DFT results

## tetragonal Nb2Se in P4/nmm, 2D form, 3 monolayers
r2SCAN results
work function: 4.01 eV

## (010)-oriented orthorhombic Sc2PtPdGa4 surface in Amm2, 4.2 Å thick film
PBEsol results
work function: 4.32 eV

## TiTe in Pnma, (010) surface, 11.0 Å film
HSE06 results
work function: 4.06 eV

## (10-10)-oriented hexagonal Sc3NiAl3Si2 surface in P-62m, 17.0 Å thick film
HSE06 results
work function: 3.39 eV